Computed values

## hydroxylated α-Al2O3(0001) slab carrying 15.3 bridging OH groups per square nanometer of surface, Cr atom (in C5CrO5; bonded to 5 C, and to O of the surface) of the adsorbed product of the step Cr(CO)6 → Cr(CO)5* + CO, coverage 0.73 per nm²
PBEsol ΔSCF on r2SCAN+rVV10 geometries results
remark: its lab check passed, but had no case like this; its calibration, in a metal, may not carry over; the product may have lower forms; less sure for a transition metal in a compound
Cr 2p3/2 core ionization energy (relative to the vacuum level of the surface with no adsorbate, calibrated using one experimental peak): 579.62 eV